DFT results

caesium chromium triiodide [#60], Se substituting for I (Se_I) (site 1 of 2), sublattice concentration 1/24
functional: HSEsol
net μ_spin per cell: 31 Bohr magnetons
maximum site-projected spin moment: 3.815 Bohr magnetons

FrAuCl3 [#139], Ni substituting for Au (Ni_Au) (4-fold site), sublattice concentration 1/8
functional: N12
net μ_spin per cell: 0.988 Bohr magnetons
maximum site-projected spin moment: 0.574 Bohr magnetons